With PBE, we obtain for TmSmNi17 (R3m) a cell volume per atom of 12.5 Å3/atom.
With rigid-ion Morse (force field), we obtain for SnSiO4 (Cmmm) ((001)-plane biaxial strain: +2%) a cell volume per atom of 10.3 Å3/atom.